Q: What does HSE06 give for B in place of Al or Ga at the interface of Al0.5Ga0.5As on GaAs(001) (1.56×10¹⁴ per cm²)?
A: The energy change on moving the impurity from the main interface site to the Ga site in the bulk of GaAs is 0.00 eV, the relative energy for Ga-site substitution in the fourth GaAs atomic layer (main interface site = 0) is 0.00 eV, the energy with respect to the main interfacial site when replacing aluminum in the first atomic layer of Al0.5Ga0.5As is 0.01 eV and the energy change on moving the impurity from the main interface site to the Al site in the bulk of Al0.5Ga0.5As is 0.04 eV.

Task: estimate the r2SCAN result for substitutional Al on the Ge/Si site at the NiSi0.5Ge0.5(10-1)/Si0.5Ge0.5(111) interface (1.88·10¹⁴ at./cm²) (remark: a nearly equal site gives another shift; an idealized interface; this method failed its lab check).
Answer: energy change on moving the impurity from the main interface site to the Ge site in the bulk of Si0.5Ge0.5 1.30 eV, energy change on moving the impurity from the main interface site to the Si site in the bulk of Si0.5Ge0.5 1.25 eV, ΔE (replacing Si in Si0.5Ge0.5 atomic layer 6, with respect to the main interface site) 1.23 eV, E_rel (replacing Si, Si0.5Ge0.5 atomic layer 3, ref. main interface site) 1.09 eV, energy with respect to the main interfacial site when replacing silicon in the first atomic layer of Si0.5Ge0.5 0.83 eV and energy with respect to the main interfacial site when replacing silicon in the first atomic layer of NiSi0.5Ge0.5 0.04 eV